Relaxed structures from a DFT study of Ge on Si's site at the C core of the basal 90° Shockley partial in SiC (P63mc)

They can include metastable forms and reference structures, such as a clean host or a free molecule. Learned potentials proposed many of the starting structures, and made any amorphous part.

The defect in the dipole's cell (C448GeSi447), relaxed in r2SCAN:
896
Lattice="19.5527 -20.1928 -1.5565 17.7566 20.1928 1.5522 0 0 12.3107" pbc="T T T"
Si 8.966 -2.395 -0.177
C 8.886 -5.509 -0.062
C 17.579 -17.965 -0.014
Si 19.37 -17.342 -0.009
C 19.455 -15.449 -0.01
Si 15.939 -14.795 -0.011
Si 21.243 -14.823 -0.011
C 15.97 -12.905 -0.011
C 21.284 -12.921 -0.013
Si 14.206 -12.275 -0.012
Si 19.512 -12.288 -0.012
Si 24.853 -12.309 -0.02
C 14.205 -10.402 -0.013
C 19.521 -10.396 -0.011
C 24.865 -10.397 -0.014
Si 12.429 -9.791 -0.014
Si 17.743 -9.766 -0.011
Si 23.084 -9.755 -0.012
Si 28.433 -9.759 -0.016
C 12.412 -7.918 -0.019
C 17.721 -7.873 -0.01
C 23.076 -7.844 -0.01
C 28.442 -7.83 -0.009
Si 8.881 -7.357 -0.035
Si 14.171 -7.283 -0.012
Si 19.49 -7.241 -0.009
Si 24.858 -7.197 -0.009
Si 30.235 -7.204 -0.017
C 14.13 -5.406 -0.009
C 19.437 -5.351 -0.008
C 24.83 -5.285 -0.003
C 30.261 -5.287 -0.021
Si 10.641 -4.895 -0.016
Si 5.408 -4.814 -0.021
Si 15.874 -4.749 -0.007
Si 21.202 -4.706 -0.009
Si 32.082 -4.688 -0.012
Si 26.619 -4.617 0.031
C 10.644 -3.068 0
C 5.489 -2.927 -0.019
C 15.774 -2.857 0
C 21.087 -2.811 -0.011
C 32.164 -2.783 -0.016
Si 13.988 -2.254 0.002
Si 3.789 -2.239 0.011
Si 19.268 -2.198 -0.005
Si 24.642 -2.115 0.012
Si 30.375 -2.107 -0.029
C 13.785 -0.365 0.024
C 19.06 -0.312 -0.002
C 36.011 -0.303 -0.006
C 26.564 -2.683 0.091
C 4.054 -0.346 0.071
Si 5.931 0.243 0.123
Si 11.99 0.228 0.088
Si 27.17 0.538 0.371
Si 9.4 0.203 1.21
C 8.066 -3.033 1.367
Si 25.079 0.535 1.404
C 8.966 2.096 1.415
C 20.231 -17.98 1.533
C 22.119 -15.466 1.529
C 16.806 -15.432 1.527
Si 23.919 -14.85 1.521
Si 18.584 -14.808 1.527
C 13.326 -12.883 1.528
C 18.623 -12.912 1.527
C 23.953 -12.938 1.521
Si 16.857 -12.281 1.527
Si 22.178 -12.295 1.525
C 11.549 -10.411 1.526
C 16.86 -10.398 1.527
C 22.191 -10.394 1.527
C 27.54 -10.407 1.522
Si 9.772 -9.809 1.524
Si 15.084 -9.777 1.527
Si 20.408 -9.762 1.528
Si 25.76 -9.753 1.525
C 9.764 -7.945 1.511
C 15.063 -7.894 1.525
C 20.392 -7.862 1.529
C 25.762 -7.831 1.529
Si 11.53 -7.328 1.526
Si 16.824 -7.257 1.529
Si 22.167 -7.225 1.529
Si 27.549 -7.186 1.534
C 6.254 -5.459 1.516
C 11.509 -5.468 1.531
C 16.773 -5.371 1.531
C 22.119 -5.33 1.531
C 27.557 -5.267 1.547
Si 8.027 -4.881 1.459
Si 13.241 -4.788 1.529
Si 18.527 -4.726 1.531
Si 23.892 -4.675 1.533
Si 29.385 -4.655 1.533
C 2.888 -2.871 1.541
C 13.166 -2.896 1.541
C 18.413 -2.833 1.534
C 23.776 -2.781 1.536
C 29.455 -2.758 1.533
Si 6.369 -2.36 1.527
Si 11.393 -2.314 1.528
Si 16.61 -2.217 1.54
Si 21.939 -2.175 1.533
Si 33.117 -2.173 1.527
C 21.695 -0.292 1.53
C 33.361 -0.28 1.501
Si 19.896 0.328 1.54
Si 35.162 0.337 1.524
Si 29.926 0.395 1.524
C 14.382 2.179 1.548
C 19.726 2.221 1.541
Si 5.181 2.797 1.544
Si 10.751 2.758 1.515
Si 16.154 2.822 1.544
Si 21.47 2.865 1.539
Si 31.858 2.894 1.544
C 5.248 4.698 1.535
C 10.687 4.662 1.53
C 16.068 4.713 1.542
C 21.396 4.75 1.545
C 31.921 4.78 1.543
Si 7.056 5.309 1.508
Si 12.469 5.317 1.538
Si 17.838 5.356 1.542
Si 28.426 5.458 1.548
C 7.077 7.231 1.526
C 12.444 7.228 1.54
C 17.798 7.251 1.543
C 23.118 7.282 1.547
C 28.426 7.322 1.542
Si 10.655 7.857 1.538
Si 16.013 7.871 1.542
Si 21.342 7.887 1.544
Si 26.651 7.915 1.548
C 10.658 9.775 1.542
C 16.007 9.766 1.543
C 21.328 9.765 1.542
C 26.643 9.775 1.538
Si 14.23 10.404 1.543
Si 19.558 10.396 1.543
Si 24.867 10.381 1.54
C 24.864 12.248 1.535
C 14.252 12.31 1.546
C 19.571 12.287 1.544
Si 16.04 12.931 1.546
Si 21.347 12.898 1.542
C 16.096 14.825 1.549
C 21.388 14.78 1.543
Si 17.892 15.45 1.549
Si 27.662 -2.092 1.607
C 11.151 -0.422 1.603
C 1.344 -0.317 1.551
C 16.393 -0.331 1.557
Si 3.151 0.302 1.568
Si 14.571 0.285 1.581
C 3.353 2.194 1.551
C 30.083 2.289 1.558
C 24.911 2.386 1.551
Si 26.663 2.991 1.602
C 26.665 4.847 1.574
Si 23.147 5.404 1.551
C 18.005 17.346 1.555
Si 16.256 17.995 1.552
C 28.156 -0.239 1.737
C 6.742 -0.524 1.758
C 8.271 -0.529 2.473
Si 8.805 -2.36 2.908
Si 8.882 -7.343 3.046
C 8.877 -5.483 3.021
Si 10.617 -4.835 3.05
Si 24.683 -2.119 3.044
C 24.411 -0.237 3.001
C 30.82 -0.248 3.015
Si 22.556 0.36 3.049
Si 7.941 2.721 2.972
C 7.954 4.644 3.026
C 17.575 -17.964 3.066
Si 19.367 -17.341 3.069
C 19.452 -15.448 3.067
Si 15.95 -14.782 3.067
Si 21.241 -14.822 3.066
C 15.977 -12.897 3.067
C 21.282 -12.92 3.064
Si 14.209 -12.277 3.068
Si 19.511 -12.288 3.066
Si 24.855 -12.311 3.058
C 14.207 -10.405 3.066
C 19.52 -10.396 3.067
C 24.867 -10.398 3.063
Si 12.432 -9.797 3.064
Si 17.742 -9.767 3.067
Si 23.084 -9.756 3.066
Si 28.433 -9.758 3.064
C 12.419 -7.929 3.06
C 17.72 -7.874 3.067
C 23.077 -7.845 3.068
C 28.442 -7.829 3.074
Si 14.173 -7.284 3.063
Si 19.489 -7.242 3.068
Si 24.859 -7.199 3.068
Si 30.235 -7.204 3.075
C 14.133 -5.407 3.064
C 19.435 -5.352 3.07
C 24.832 -5.289 3.069
C 30.263 -5.288 3.084
Si 5.408 -4.819 3.065
Si 15.874 -4.747 3.07
Si 21.2 -4.708 3.07
Si 32.088 -4.696 3.074
Si 26.622 -4.62 3.075
C 5.493 -2.942 3.074
C 10.572 -2.941 3.057
C 15.77 -2.853 3.077
C 21.08 -2.816 3.07
C 32.183 -2.801 3.079
C 26.572 -2.687 3.078
Si 3.783 -2.248 3.081
Si 13.979 -2.248 3.084
Si 19.264 -2.199 3.073
Si 30.413 -2.111 3.07
C 13.7 -0.365 3.138
C 3.971 -0.35 3.11
C 19.048 -0.315 3.072
C 36.001 -0.302 3.075
Si 5.763 0.24 3.146
Si 0.504 0.321 3.093
Si 17.248 0.311 3.084
Si 32.564 0.361 3.052
C 6.067 2.131 3.067
C 11.662 2.121 3.085
C 17.071 2.205 3.081
C 22.355 2.247 3.081
C 32.711 2.256 3.076
C 27.527 2.377 3.148
Si 2.487 2.831 3.092
Si 13.453 2.783 3.088
Si 18.826 2.844 3.078
Si 24.071 2.93 3.101
Si 34.485 2.871 3.076
Si 29.277 2.999 3.093
C 13.377 4.682 3.079
C 18.741 4.731 3.08
C 24.031 4.801 3.101
C 29.3 4.851 3.083
Si 9.758 5.281 3.064
Si 15.157 5.336 3.081
Si 20.501 5.374 3.082
Si 25.783 5.445 3.107
Si 31.07 5.436 3.082
C 9.758 7.21 3.074
C 15.122 7.24 3.081
C 20.463 7.262 3.082
C 25.77 7.311 3.091
Si 7.978 7.865 3.069
Si 13.333 7.862 3.081
Si 18.683 7.878 3.081
Si 23.994 7.903 3.086
Si 29.31 7.918 3.082
C 13.332 9.769 3.082
C 18.672 9.765 3.082
C 23.983 9.769 3.08
Si 11.553 10.422 3.081
Si 16.899 10.4 3.082
Si 22.211 10.39 3.081
C 11.569 12.345 3.085
C 16.919 12.298 3.084
C 22.216 12.269 3.08
Si 18.699 12.918 3.084
Si 23.989 12.866 3.074
Si 13.367 12.953 3.084
C 18.753 14.808 3.087
C 13.412 14.853 3.085
Si 20.538 15.427 3.085
Si 15.222 15.468 3.087
C 15.328 17.366 3.089
Si 18.911 17.979 3.095
Si 11.819 0.22 3.19
Si 27.876 0.565 3.443
Si 8.334 0.212 4.289
C 8.054 -3.01 4.496
Si 29.97 0.541 4.473
C 8.794 2.081 4.502
C 20.23 -17.978 4.607
Si 22.037 -17.359 4.611
C 22.119 -15.464 4.603
C 16.804 -15.434 4.606
Si 18.584 -14.809 4.607
Si 23.919 -14.849 4.596
C 13.323 -12.89 4.607
C 18.623 -12.913 4.606
C 23.953 -12.937 4.597
Si 16.857 -12.281 4.607
Si 22.178 -12.295 4.602
C 11.55 -10.411 4.603
C 16.86 -10.398 4.606
C 22.191 -10.394 4.604
C 27.538 -10.408 4.599
Si 9.773 -9.81 4.599
Si 15.084 -9.775 4.605
Si 20.409 -9.761 4.605
Si 25.76 -9.752 4.603
C 9.765 -7.947 4.584
C 15.062 -7.891 4.604
C 20.393 -7.86 4.607
C 25.761 -7.829 4.608
Si 11.529 -7.325 4.589
Si 16.824 -7.256 4.606
Si 22.17 -7.223 4.607
Si 27.544 -7.177 4.613
C 6.256 -5.464 4.597
C 11.508 -5.462 4.581
C 16.772 -5.371 4.609
C 22.126 -5.325 4.608
C 27.535 -5.243 4.625
Si 8.019 -4.871 4.556
Si 13.248 -4.799 4.603
Si 18.526 -4.726 4.609
Si 23.904 -4.668 4.606
Si 29.339 -4.604 4.609
C 2.89 -2.865 4.622
C 13.181 -2.919 4.612
C 18.412 -2.834 4.612
C 23.81 -2.766 4.599
C 29.337 -2.629 4.605
Si 11.414 -2.366 4.624
Si 6.374 -2.3 4.609
Si 16.612 -2.217 4.616
Si 21.951 -2.172 4.602
Si 33.128 -2.174 4.609
C 1.359 -0.317 4.641
C 16.408 -0.331 4.622
C 21.695 -0.293 4.579
C 33.361 -0.281 4.607
Si 14.598 0.287 4.638
Si 19.894 0.328 4.6
Si 35.159 0.338 4.617
Si 25.12 0.387 4.6
C 3.367 2.189 4.634
C 14.399 2.181 4.622
C 19.721 2.22 4.616
C 24.958 2.285 4.632
C 30.141 2.391 4.621
Si 10.682 2.686 4.597
Si 5.201 2.782 4.627
Si 16.162 2.825 4.62
Si 21.463 2.865 4.617
Si 31.892 2.937 4.618
C 10.654 4.622 4.609
C 5.255 4.688 4.615
C 16.072 4.715 4.619
C 21.394 4.751 4.621
C 26.663 4.834 4.649
C 31.941 4.809 4.619
Si 7.063 5.296 4.587
Si 12.452 5.297 4.615
Si 17.841 5.357 4.619
Si 23.141 5.416 4.627
Si 28.426 5.447 4.631
C 7.08 7.224 4.604
C 12.435 7.218 4.617
C 17.8 7.252 4.62
C 23.114 7.29 4.624
C 28.426 7.315 4.623
Si 10.652 7.858 4.613
Si 16.014 7.871 4.619
Si 21.339 7.89 4.622
Si 26.651 7.913 4.626
C 10.658 9.775 4.618
C 16.007 9.766 4.62
C 21.327 9.767 4.62
C 26.643 9.773 4.616
Si 14.23 10.406 4.62
Si 19.557 10.397 4.621
Si 24.868 10.383 4.617
C 14.251 12.313 4.623
C 19.57 12.286 4.622
C 24.866 12.253 4.612
Si 16.04 12.931 4.623
Si 21.346 12.897 4.62
C 16.095 14.826 4.625
C 21.387 14.778 4.622
Si 17.892 15.451 4.626
C 18.004 17.35 4.632
Si 16.253 17.995 4.63
Si 27.38 -2.064 4.674
C 6.59 -0.403 4.688
Si 3.179 0.298 4.667
Si 26.669 2.973 4.676
C 11.022 -0.535 4.827
C 26.895 -0.232 4.799
C 9.478 -0.559 5.501
Si 8.973 -2.39 5.967
C 17.579 -17.965 6.142
Si 19.37 -17.342 6.146
C 19.455 -15.449 6.145
Si 15.939 -14.795 6.144
Si 21.243 -14.823 6.144
C 15.97 -12.905 6.144
C 21.284 -12.921 6.142
Si 14.206 -12.275 6.144
Si 19.512 -12.288 6.143
Si 24.853 -12.309 6.135
C 14.205 -10.402 6.143
C 19.521 -10.396 6.144
C 24.865 -10.397 6.141
Si 12.429 -9.791 6.142
Si 17.743 -9.766 6.144
Si 23.084 -9.755 6.143
Si 28.433 -9.759 6.139
C 12.412 -7.917 6.137
C 17.721 -7.873 6.144
C 23.076 -7.844 6.146
C 28.442 -7.83 6.146
Si 8.882 -7.355 6.12
Si 14.171 -7.283 6.143
Si 19.49 -7.241 6.146
Si 24.858 -7.197 6.147
Si 30.235 -7.204 6.138
C 8.888 -5.507 6.092
C 14.13 -5.407 6.146
C 19.437 -5.351 6.147
C 30.261 -5.287 6.135
Si 10.643 -4.892 6.133
Si 5.408 -4.813 6.134
Si 15.874 -4.749 6.148
Si 21.202 -4.706 6.146
Si 32.082 -4.688 6.144
C 10.65 -3.063 6.141
C 5.489 -2.927 6.137
C 21.087 -2.811 6.144
C 32.164 -2.783 6.139
Si 19.268 -2.198 6.149
Si 30.375 -2.107 6.127
C 24.234 -0.261 6.103
C 36.011 -0.303 6.15
C 30.643 -0.215 6.079
Si 22.491 0.351 6.129
Si 32.497 0.372 6.125
C 11.689 2.123 6.14
Si 7.952 2.724 6.089
C 7.957 4.647 6.124
Si 9.758 5.289 6.141
Si 7.977 7.866 6.146
C 24.829 -5.285 6.152
Si 26.619 -4.617 6.186
C 15.774 -2.857 6.155
C 26.564 -2.683 6.247
Si 13.989 -2.254 6.157
Si 3.789 -2.238 6.166
Si 24.642 -2.115 6.167
C 13.787 -0.365 6.18
C 4.053 -0.346 6.227
C 19.06 -0.313 6.15
Si 11.992 0.229 6.212
Si 0.499 0.323 6.168
Si 17.248 0.311 6.163
C 6.098 2.141 6.183
C 17.069 2.204 6.161
C 22.346 2.246 6.151
C 32.699 2.257 6.155
C 27.515 2.354 6.227
Si 13.466 2.796 6.152
Si 18.826 2.841 6.158
Si 24.066 2.934 6.154
Si 29.268 2.947 6.176
Si 34.481 2.868 6.158
C 13.382 4.69 6.155
C 18.741 4.729 6.159
C 24.028 4.803 6.159
C 29.293 4.82 6.169
Si 15.161 5.34 6.156
Si 20.501 5.373 6.16
Si 25.782 5.442 6.181
Si 31.064 5.425 6.16
C 9.758 7.216 6.15
C 15.124 7.242 6.158
C 20.463 7.262 6.16
C 25.769 7.309 6.167
Si 13.335 7.862 6.155
Si 18.683 7.879 6.16
Si 23.993 7.902 6.163
Si 29.31 7.919 6.16
C 13.334 9.767 6.157
C 18.672 9.765 6.16
C 23.983 9.769 6.157
Si 11.555 10.417 6.158
Si 16.898 10.4 6.16
Si 22.211 10.389 6.158
C 11.575 12.334 6.163
C 16.918 12.299 6.162
C 22.216 12.269 6.158
Si 13.369 12.95 6.164
Si 18.699 12.919 6.161
Si 23.99 12.864 6.153
C 13.418 14.849 6.167
C 18.753 14.809 6.164
Si 20.539 15.43 6.163
Si 15.225 15.467 6.166
C 15.335 17.365 6.169
Si 18.913 17.98 6.175
Si 5.931 0.243 6.278
Si 27.17 0.538 6.526
Si 9.397 0.2 7.344
C 8.072 -3.028 7.518
Si 8.029 -4.878 7.612
Si 25.079 0.535 7.559
C 8.967 2.095 7.565
C 20.232 -17.98 7.688
C 22.12 -15.466 7.684
C 16.806 -15.432 7.682
Si 23.92 -14.851 7.677
Si 18.584 -14.808 7.682
C 13.326 -12.882 7.683
C 18.623 -12.912 7.682
C 23.954 -12.938 7.676
Si 16.857 -12.281 7.682
Si 22.179 -12.295 7.681
C 11.549 -10.411 7.682
C 16.86 -10.398 7.682
C 22.191 -10.394 7.682
C 27.539 -10.406 7.678
Si 9.772 -9.809 7.679
Si 15.084 -9.777 7.682
Si 20.409 -9.762 7.683
Si 25.76 -9.753 7.68
C 9.764 -7.944 7.667
C 15.063 -7.893 7.681
C 20.392 -7.862 7.684
C 25.762 -7.831 7.685
Si 11.529 -7.326 7.681
Si 16.825 -7.257 7.683
Si 22.167 -7.225 7.685
Si 27.549 -7.186 7.69
C 6.256 -5.457 7.671
C 11.508 -5.465 7.684
C 16.774 -5.373 7.686
C 22.119 -5.33 7.686
C 27.557 -5.267 7.702
Si 13.241 -4.788 7.684
Si 18.528 -4.727 7.686
Si 23.892 -4.675 7.689
Si 29.385 -4.655 7.688
C 2.888 -2.871 7.697
C 13.167 -2.897 7.696
C 18.415 -2.834 7.688
C 23.776 -2.781 7.691
C 29.455 -2.758 7.688
Si 6.372 -2.359 7.682
Si 11.392 -2.321 7.673
Si 16.613 -2.218 7.695
Si 21.939 -2.175 7.688
Si 33.117 -2.173 7.682
C 11.134 -0.444 7.698
C 1.344 -0.317 7.706
C 16.403 -0.332 7.708
C 21.694 -0.293 7.685
C 33.361 -0.28 7.656
Si 3.151 0.303 7.723
Si 14.586 0.285 7.731
Si 19.896 0.328 7.694
Si 35.162 0.337 7.68
Si 29.926 0.395 7.679
C 3.353 2.194 7.706
C 14.382 2.179 7.704
C 19.725 2.221 7.696
C 30.083 2.289 7.714
C 24.911 2.386 7.707
Si 5.182 2.797 7.699
Si 10.748 2.772 7.662
Si 16.155 2.823 7.7
Si 21.469 2.865 7.695
Si 31.858 2.894 7.699
C 5.249 4.698 7.691
C 10.685 4.671 7.681
C 16.069 4.714 7.697
C 21.396 4.75 7.7
C 26.665 4.847 7.729
C 31.921 4.78 7.698
Si 7.056 5.309 7.663
Si 12.47 5.322 7.692
Si 17.839 5.356 7.697
Si 23.147 5.404 7.706
Si 28.426 5.458 7.703
C 7.078 7.231 7.682
C 12.444 7.231 7.695
C 17.799 7.252 7.698
C 23.118 7.282 7.702
C 28.426 7.322 7.698
Si 10.654 7.858 7.692
Si 16.014 7.872 7.697
Si 21.342 7.887 7.699
Si 26.651 7.915 7.703
C 10.658 9.775 7.696
C 16.007 9.767 7.698
C 21.328 9.765 7.698
C 26.643 9.775 7.694
Si 14.23 10.404 7.698
Si 19.558 10.396 7.698
Si 24.867 10.382 7.695
C 24.865 12.249 7.69
C 14.252 12.31 7.702
C 19.571 12.287 7.7
Si 16.04 12.93 7.702
Si 21.347 12.898 7.697
C 16.096 14.825 7.704
C 21.389 14.78 7.698
Si 17.892 15.45 7.705
C 18.005 17.346 7.711
Si 16.256 17.995 7.708
Si 27.661 -2.092 7.763
Si 26.663 2.991 7.757
C 6.744 -0.523 7.915
C 28.156 -0.239 7.893
C 8.278 -0.527 8.629
Si 8.808 -2.359 9.061
Si 7.942 2.718 9.126
C 17.575 -17.964 9.221
Si 19.367 -17.341 9.225
C 19.452 -15.448 9.222
Si 15.95 -14.782 9.222
Si 21.241 -14.822 9.221
C 15.977 -12.897 9.222
C 21.282 -12.92 9.22
Si 14.209 -12.277 9.223
Si 19.511 -12.288 9.221
Si 24.855 -12.311 9.213
C 14.207 -10.404 9.222
C 19.52 -10.396 9.222
C 24.867 -10.398 9.219
Si 12.432 -9.796 9.22
Si 17.742 -9.767 9.222
Si 23.084 -9.756 9.221
Si 28.433 -9.758 9.219
C 12.418 -7.927 9.215
C 17.72 -7.875 9.223
C 23.077 -7.845 9.223
C 28.442 -7.829 9.229
Si 8.882 -7.341 9.201
Si 14.173 -7.284 9.218
Si 19.489 -7.242 9.223
Si 24.859 -7.199 9.223
Si 30.235 -7.204 9.231
C 8.878 -5.481 9.175
C 14.133 -5.407 9.219
C 19.435 -5.353 9.226
C 24.832 -5.288 9.224
C 30.263 -5.288 9.239
Si 5.409 -4.819 9.22
Si 10.617 -4.833 9.205
Si 15.877 -4.75 9.226
Si 21.2 -4.708 9.225
Si 32.088 -4.696 9.23
Si 26.622 -4.62 9.231
C 5.495 -2.941 9.228
C 10.575 -2.936 9.212
C 15.777 -2.86 9.233
C 21.081 -2.816 9.226
C 32.183 -2.801 9.234
C 26.572 -2.687 9.234
Si 13.99 -2.258 9.239
Si 3.785 -2.248 9.236
Si 19.265 -2.2 9.229
Si 24.683 -2.119 9.2
Si 30.413 -2.111 9.225
C 19.05 -0.315 9.227
C 36.001 -0.302 9.231
C 24.411 -0.237 9.156
C 30.82 -0.248 9.17
Si 0.504 0.321 9.249
Si 17.252 0.311 9.24
Si 22.555 0.36 9.204
Si 32.564 0.361 9.207
C 6.069 2.131 9.222
C 11.658 2.192 9.237
C 17.071 2.204 9.236
C 22.355 2.247 9.236
C 32.711 2.256 9.232
Si 2.487 2.831 9.248
Si 13.458 2.799 9.242
Si 18.826 2.844 9.233
Si 34.485 2.871 9.232
Si 29.277 2.999 9.248
C 7.955 4.642 9.181
C 13.382 4.694 9.234
C 18.741 4.731 9.235
C 29.3 4.851 9.238
Si 9.758 5.285 9.219
Si 15.16 5.342 9.237
Si 20.501 5.374 9.237
Si 31.07 5.436 9.237
C 9.758 7.213 9.229
C 15.124 7.244 9.237
C 20.463 7.262 9.238
C 25.769 7.311 9.246
Si 7.977 7.866 9.224
Si 13.334 7.864 9.236
Si 18.683 7.879 9.237
Si 23.994 7.903 9.241
Si 29.31 7.918 9.237
C 13.332 9.77 9.238
C 18.672 9.766 9.237
C 23.983 9.769 9.235
Si 11.553 10.422 9.236
Si 16.899 10.4 9.238
Si 22.211 10.39 9.236
C 11.569 12.345 9.24
C 16.919 12.298 9.24
C 22.216 12.27 9.235
Si 18.699 12.918 9.239
Si 23.99 12.867 9.229
Si 13.367 12.952 9.239
C 18.753 14.808 9.242
C 13.412 14.853 9.241
Si 20.539 15.427 9.24
Si 15.222 15.468 9.243
C 15.328 17.366 9.244
C 13.766 -0.384 9.289
C 3.972 -0.35 9.265
Si 5.765 0.24 9.302
C 27.527 2.377 9.304
Si 24.071 2.929 9.256
C 24.031 4.801 9.256
Si 25.783 5.445 9.262
Si 18.911 17.979 9.25
Ge 11.815 0.222 9.359
Si 27.876 0.565 9.599
Si 8.338 0.211 10.454
Si 29.97 0.541 10.628
C 9.765 -7.947 10.739
Si 11.528 -7.324 10.745
C 11.506 -5.46 10.738
Si 8.019 -4.87 10.712
C 8.056 -3.009 10.652
C 21.695 -0.293 10.735
C 8.797 2.082 10.659
Si 7.064 5.295 10.743
C 20.23 -17.978 10.762
Si 22.037 -17.359 10.766
C 22.119 -15.464 10.759
C 16.804 -15.434 10.761
Si 18.584 -14.809 10.762
Si 23.919 -14.849 10.752
C 13.323 -12.889 10.762
C 18.623 -12.913 10.761
C 23.953 -12.938 10.752
Si 16.857 -12.281 10.762
Si 22.178 -12.295 10.757
C 11.55 -10.411 10.758
C 16.86 -10.398 10.762
C 22.191 -10.394 10.76
C 27.538 -10.408 10.755
Si 9.773 -9.81 10.754
Si 15.084 -9.775 10.76
Si 20.409 -9.761 10.761
Si 25.76 -9.752 10.758
C 15.062 -7.891 10.759
C 20.393 -7.86 10.762
C 25.761 -7.829 10.763
Si 16.824 -7.257 10.762
Si 22.17 -7.223 10.762
Si 27.544 -7.177 10.768
C 6.256 -5.464 10.753
C 16.773 -5.373 10.765
C 22.126 -5.325 10.764
C 27.535 -5.243 10.781
Si 13.247 -4.799 10.759
Si 18.527 -4.727 10.765
Si 23.904 -4.668 10.762
Si 29.339 -4.604 10.764
C 2.891 -2.866 10.776
C 13.18 -2.918 10.768
C 18.414 -2.834 10.768
C 23.81 -2.766 10.754
C 29.337 -2.629 10.761
Si 11.408 -2.379 10.793
Si 6.375 -2.3 10.764
Si 16.615 -2.218 10.772
Si 21.951 -2.173 10.758
Si 33.128 -2.174 10.764
Si 27.38 -2.064 10.829
C 6.591 -0.403 10.843
C 1.359 -0.317 10.796
C 16.417 -0.331 10.782
C 33.361 -0.281 10.762
Si 3.179 0.298 10.822
Si 14.611 0.287 10.797
Si 19.894 0.328 10.757
Si 35.159 0.338 10.773
Si 25.119 0.387 10.755
C 3.368 2.189 10.79
C 14.397 2.181 10.776
C 19.721 2.22 10.771
C 24.958 2.285 10.788
C 30.141 2.391 10.777
Si 10.68 2.705 10.758
Si 5.202 2.782 10.783
Si 16.162 2.826 10.775
Si 21.463 2.865 10.772
Si 31.892 2.937 10.773
Si 26.669 2.973 10.831
C 10.652 4.633 10.769
C 5.256 4.688 10.77
C 16.073 4.716 10.774
C 21.393 4.751 10.776
C 26.663 4.833 10.804
C 31.941 4.809 10.774
Si 12.453 5.302 10.771
Si 17.841 5.357 10.775
Si 23.141 5.416 10.782
Si 28.426 5.447 10.787
C 7.08 7.223 10.759
C 12.436 7.221 10.773
C 17.8 7.252 10.776
C 23.114 7.29 10.779
C 28.426 7.315 10.779
Si 10.652 7.858 10.77
Si 16.015 7.873 10.775
Si 21.339 7.89 10.777
Si 26.651 7.913 10.782
C 10.658 9.776 10.774
C 16.007 9.767 10.776
C 21.327 9.767 10.775
C 26.643 9.773 10.771
Si 14.23 10.407 10.776
Si 19.557 10.397 10.776
Si 24.868 10.384 10.772
C 14.251 12.313 10.778
C 19.571 12.287 10.777
C 24.867 12.254 10.767
Si 16.04 12.931 10.779
Si 21.346 12.898 10.775
C 16.095 14.826 10.781
C 21.388 14.778 10.777
Si 17.892 15.451 10.782
C 18.004 17.35 10.788
Si 16.253 17.995 10.785
C 26.895 -0.232 10.954
C 10.996 -0.569 11.06
C 9.469 -0.563 11.688
C 30.643 -0.215 12.235
Si 7.953 2.723 12.247
C 24.234 -0.261 12.259
Si 0.499 0.323 12.323
Si 17.248 0.311 12.323
Si 22.491 0.351 12.284
Si 32.497 0.372 12.28
C 6.099 2.14 12.339
C 11.688 2.122 12.295
C 17.069 2.204 12.317
C 22.346 2.246 12.307
C 32.699 2.257 12.311
Si 13.465 2.795 12.306
Si 18.826 2.841 12.314
Si 24.066 2.934 12.31
Si 29.268 2.947 12.331
Si 34.481 2.868 12.313
C 7.958 4.646 12.281
C 13.382 4.69 12.31
C 18.741 4.729 12.314
C 24.028 4.803 12.314
C 29.293 4.82 12.324
Si 9.758 5.29 12.302
Si 15.16 5.34 12.311
Si 20.501 5.373 12.316
Si 25.782 5.442 12.336
Si 31.064 5.425 12.315
C 9.758 7.216 12.308
C 15.124 7.242 12.313
C 20.463 7.262 12.316
C 25.769 7.309 12.323
Si 7.977 7.866 12.302
Si 13.335 7.862 12.311
Si 18.683 7.879 12.315
Si 23.993 7.902 12.318
Si 29.31 7.919 12.315
C 13.334 9.767 12.313
C 18.672 9.765 12.315
C 23.983 9.769 12.312
Si 11.555 10.417 12.314
Si 16.898 10.4 12.316
Si 22.211 10.389 12.314
C 11.575 12.334 12.318
C 16.918 12.299 12.317
C 22.216 12.269 12.313
Si 13.369 12.95 12.319
Si 18.7 12.919 12.317
Si 23.99 12.864 12.308
C 13.418 14.849 12.323
C 18.753 14.809 12.319
Si 20.539 15.43 12.318
Si 15.225 15.467 12.321
C 15.335 17.365 12.325
Si 18.913 17.98 12.33
C 27.515 2.354 12.382
